Simulation summary

[HSE06 on r²SCAN geometries] amorphous InGaZnO₄ generated with a cooling rate of 270 K/ps, Zn atom (bonded to 4 O at 1.91 to 2.12 Å), pristine structure from quench run 4 (remark: such values missed their lab check; a learned potential made the glass): quadrupole coupling C_Q of ⁶⁷Zn = 21.3 MHz